Formula, System, Functional, Remark, Zero-point energy correction to the reaction energy from the separated reactants to the product [eV]
clean Si(001)-(2×1) with rebonded SB steps, "reaction SiH2Cl2(g) → SiHCl2* + H* (dissociative adsorption) at two neighbouring rebonded atoms at a step's foot (bare Si and bare Si), 4.73 nm² cell", r2SCAN+rVV10, "a structure isn't fully relaxed; the steps were kept buckled, though a level form with spins is lower in some methods", 0.03